DFT results

Ga2S (P-3m1) by DFT-r2SCAN → superconducting gap variation across the Fermi surface (r2SCAN, SOC-corrected where applicable) 28 %, London magnetic penetration depth of the defect-free crystal (r2SCAN plus any SOC correction) 42 nm, coherence length ξ of the defect-free superconductor from r2SCAN, with any correction for spin-orbit interaction 108 nm, λ⟨ω²⟩ (r2SCAN, with any SOC correction) 225 meV², Allen-Dynes logarithmic average frequency ωln (r2SCAN, any SOC correction included) 13.9 meV, clean-limit depairing current density 53.8 MA/cm²
ordered ScSe0.2S0.8 (R-3m) by DFT-r2SCAN → superconducting gap variation across the Fermi surface (r2SCAN, SOC-corrected where applicable) 46 %, London magnetic penetration depth of the defect-free crystal (r2SCAN plus any SOC correction) 54 nm, coherence length ξ of the defect-free superconductor from r2SCAN, with any correction for spin-orbit interaction 49 nm, λ⟨ω²⟩ 317 meV², Allen-Dynes logarithmic average frequency ωln (r2SCAN, any SOC correction included) 16.5 meV
Ti3ON (R3c) by DFT-r2SCAN → superconducting gap variation across the Fermi surface (r2SCAN, SOC-corrected where applicable) 15 %, London magnetic penetration depth of the defect-free crystal (r2SCAN plus any SOC correction) 82 nm, coherence length ξ of the defect-free superconductor from r2SCAN, with any correction for spin-orbit interaction 28 nm, λ⟨ω²⟩ (r2SCAN, with any SOC correction) 957 meV², Allen-Dynes logarithmic average frequency ωln (r2SCAN, any SOC correction included) 31.6 meV
A15 Mo3Ge (Pm-3n) by DFT-r2SCAN → superconducting gap variation across the Fermi surface (r2SCAN, SOC-corrected where applicable) 37 %, London magnetic penetration depth of the defect-free crystal (r2SCAN plus any SOC correction) 41 nm, coherence length ξ of the defect-free superconductor from r2SCAN, with any correction for spin-orbit interaction 480 nm, λ⟨ω²⟩ (r2SCAN, with any SOC correction) 273 meV², Allen-Dynes logarithmic average frequency ωln (r2SCAN, any SOC correction included) 22.7 meV, thermodynamic critical magnetic field at 0 K 13 mT
ZnTi3N2 (P6_3/mmc) by DFT-r2SCAN → superconducting gap variation across the Fermi surface (r2SCAN, SOC-corrected where applicable) 270 %, London magnetic penetration depth of the defect-free crystal (r2SCAN plus any SOC correction) 90 nm, coherence length ξ of the defect-free superconductor from r2SCAN, with any correction for spin-orbit interaction 1068 nm, λ⟨ω²⟩ (r2SCAN, with any SOC correction) 438 meV², logarithmic average phonon frequency ω_log 20.5 meV
BaNi2P2 (I4/mmm) by DFT-r2SCAN → superconducting gap variation across the Fermi surface (r2SCAN, SOC-corrected where applicable) 50 %, London magnetic penetration depth of the defect-free crystal (r2SCAN plus any SOC correction) 51 nm, coherence length ξ of the defect-free superconductor from r2SCAN, with any correction for spin-orbit interaction 124 nm, λ⟨ω²⟩ 283 meV², Allen-Dynes logarithmic average frequency ωln (r2SCAN, any SOC correction included) 15.3 meV
ZrAs (Fm-3m) by DFT-r2SCAN → superconducting gap variation across the Fermi surface (r2SCAN, SOC-corrected where applicable) 68 %, London magnetic penetration depth of the defect-free crystal (r2SCAN plus any SOC correction) 45 nm, coherence length ξ of the defect-free superconductor from r2SCAN, with any correction for spin-orbit interaction 72 nm, λ⟨ω²⟩ (r2SCAN, with any SOC correction) 196 meV², Allen-Dynes logarithmic average frequency ωln (r2SCAN, any SOC correction included) 12.5 meV, thermodynamic critical magnetic field at 0 K 77 mT
Zr4SiC2 (Cmcm) by DFT-r2SCAN → superconducting gap variation across the Fermi surface (r2SCAN, SOC-corrected where applicable) 48 %, London penetration depth λL in the clean limit 75 nm, coherence length ξ of the defect-free superconductor from r2SCAN, with any correction for spin-orbit interaction 392 nm, λ⟨ω²⟩ (r2SCAN, with any SOC correction) 562 meV², Allen-Dynes logarithmic average frequency ωln (r2SCAN, any SOC correction included) 26.9 meV